Calculations on Pd_Si in 4H-SiC (h configuration on the Si sublattice, M(q = 0) = 2 μ_B, M(q = -1) = 3 μ_B) with DD-r2SCAN (remark: from an extrapolated curve; such barriers missed their lab check, and real ones can be far lower) yield a height of the crossing point above the initial-state minimum in the configuration coordinate diagram, hole capture at q = -1 of 1.75 eV. Calculations on atomic F adsorbed on bare anatase TiO2(101) (coverage of 0.86 nm⁻²) with RPBE-D3//r2SCAN+rVV10 (remark: not checked against measurements) yield an adsorption energy, defined as E(adsorbate/surface) − E(surface) − E(free adsorbate) of -1.77 eV and an adsorption energy referenced to half a gas-phase F2 molecule of -0.79 eV. Calculations on atomic H adsorbed on bare bixbyite In2O3(111) (coverage of 0.56 nm⁻²) with rev-vdW-DF2//r2SCAN+rVV10 (remark: not checked against measurements; a self-trapped state could be lower; the gap nearly closes, so it's sensitive to the cell and method) yield an adsorption energy, defined as E(adsorbate/surface) − E(surface) − E(free adsorbate) of -3.77 eV and an adsorption energy referenced to half a gas-phase H2 molecule of -1.34 eV. With B2GP-PLYP-D3(BJ)//ωB97X-D3(BJ), we obtain for the gas-phase dissociative ionization e⁻ + SiHI → SiI + H⁺ + 2 e⁻ (remark: not checked against measurements) a thermochemical onset at 0 K of 16.52 eV.